First-principles data

ωB97X-V run on product-side complex on the gas-phase silylation pathway from ReCl5 + Si2H6 to Re(SiH3)Cl4 + SiH3Cl, triplet finished: Si-Cl distance (bond that the reaction forms) = 2.13 Å, Si-Cl Mayer bond order (bond that the reaction forms) = 0.89
ωB97X-D3(BJ) run on product complex of the gas-phase ligand exchange Co(tmeda)Cl2 + SiH2I2 → Co(tmeda)ClI + SiH2ClI, quartet; tmeda: tetramethylethylenediamine finished: Si-Cl distance (bond that the reaction forms) = 2.06 Å, Si-Cl Mayer bond order (bond that the reaction forms) = 1.08
ωB97X-D3(BJ) run on the reactant complex of the gas-phase oxidative addition Mo(C6H6)(CO)2 + SiH2Cl2 → Mo(SiH2Cl)(C6H6)Cl(CO)2, singlet finished: Si-Cl distance (bond that the reaction breaks) = 2.10 Å, Si-Cl Mayer bond order (bond that the reaction breaks) = 1.05, Mo-Si distance (bond that the reaction forms) = 2.42 Å, Mo-Si Mayer bond order (bond that the reaction forms) = 0.83, Mo-Cl distance (bond that the reaction forms) = 3.73 Å, Mo-Cl Mayer bond order (bond that the reaction forms) = 0.04
ωB97X-D3(BJ) run on the gas-phase protolysis SiH2ClF + HF → SiH2F2 + HCl finished: Si-Cl distance (reacting bond in the first reactant) = 2.04 Å, Si-Cl Mayer bond order (reacting bond in the first reactant) = 1.18, Hirshfeld charge on the Si in the first reactant = 0.44 e, H-F distance (reacting bond in the second reactant) = 0.93 Å, H-F Mayer bond order (reacting bond in the second reactant) = 0.97
ωB97X-V run on TS(RuCl2(CO)2 + SiH2Cl2 → Ru(SiH2Cl)Cl3(CO)2, gas-phase oxidative addition), triplet path finished: Si-Cl distance (breaking bond) = 2.61 Å, Si-Cl Mayer bond order (breaking bond) = 0.37, Ru-Si distance (forming bond) = 2.58 Å, Ru-Si Mayer bond order (forming bond) = 0.56, Ru-Cl distance (forming bond) = 2.34 Å, Ru-Cl Mayer bond order (forming bond) = 0.80
ωB97X-D3(BJ) run on reactant complex of the gas-phase ligand exchange CuCl + Si(CH3)3(N(CH3)2) → Cu(N(CH3)2) + SiCl(CH3)3, singlet finished: Si-Cl distance (bond that the reaction forms) = 4.63 Å, Si-Cl Mayer bond order (bond that the reaction forms) = 0.00